Calculations on RaFe2Bi2 (space group I4/mmm, tetragonal) with hybrid DFT (HSE06) yield a magnetization M of 1.16 μB per atom.
Calculations on Cs2CuBrCl6 (space group I4/mmm, tetragonal) (+3% shear strain between [001] and [100]) with DFT (r2SCAN) (remark: doubtful) yield a reciprocal of the direction-averaged inverse hole effective mass of 0.692 m0.
With HSE06+D3(BJ), we obtain for XeC2O4F2 (space group C2/m) (-4.5% biaxial strain in the (100) plane) a V/N of 17.3 Å³/atom.
With MACE-MPA-0+D3(BJ) (machine-learned potential), we obtain for KSbI4 (space group C2/m, monoclinic) (+1.5% biaxial strain in the (100) plane, other dimensions held) an energy relative to the unstrained structure of 1.549 meV/atom and a mean biaxial stress (tension positive) of 0.348 GPa.